Simulation summary

## La4AsP2 (Cmcm)
r²SCAN+rVV10 results
formation enthalpy: -1.54 eV atom⁻¹